crystal	symmetry	functional	result
monoclinic ZnCdIn₄Se₈	C2, #5	PW91	hole effective mass m_h* harmonically averaged over directions 0.650 mₑ; formation energy referenced to the Aem2 phases of CdIn₂Se₄ and ZnIn₂Se₄ 1.388 meV/atom
monoclinic Pb₆Te₂SSe₃	Cm, #8	DFT (PBE)	hole effective mass m_h* harmonically averaged over directions 0.396 mₑ; formation energy referenced to the Cm phases of Pb₂SSe and Pb₂TeSe 8.709 meV/atom; shear modulus (VRH average) 13.35 GPa; polycrystalline Young's modulus (Hill) 33.96 GPa; maximum zone-centre vibrational frequency of the computational cell 187.3 1/cm; Poisson's ratio (Voigt–Reuss–Hill average) 0.272